At the DFT-r2SCAN level, the 121Sb Mössbauer spectrum of Sc6PdSb2 (P-62m) shows a δ(Sb) relative to InSb of 1.82 mm/s, a nuclear quadrupole coupling constant of antimony of 0.46 mm/s, an electric field gradient Vzz at Sb of -1.05 ×10²¹ V/m² and a Sb quadrupolar asymmetry parameter ηQ of 0.00.